Calculated properties

amorphous SiO2 with 4.1 OH per nm², tetrakis(dimethylamido)hafnium adsorbed on a full inhibitor layer of butanoic acid (bound by nPrCOOH + OH* → C4H7O2* + H2O; 3.4 per nm²), 1.45 nm² cell, gas at 10 Pa by transition-state theory on ωB97M-V//r2SCAN+rVV10 (remark: not checked against measurements; one patch of a glass that a learned potential made; the slab has a lower form; with estimated vibrations) => log10 θeq of the intact molecule at 250 °C, neglecting reactions -6.7